DFT results

1. Y3MgN (R-3c): PBEsol computed energy gap 0.00 eV
2. SnSi7GeC (Cm): HSE06 computed energy gap 0.00 eV